Simulation summary

According to DFT (PBEsol), a (110)-oriented surface of AgBSe2 (No. 122) (t_film = 6.0 Å) has a surface energy γ of 0.27 J m-2.
According to HSE06 hybrid DFT, a (110)-oriented surface of Sc5Ru4Au (No. 123) (t_film = 6.8 Å) (remark: doubtful: it includes the strain energy of another functional's geometry) has a surface energy γ of 2.04 J m-2.